Simulation summary

We ran rMS-RPBEl on V4SiTe8 (F-43m) and found that its net magnetic moment is 0.32 μB per atom.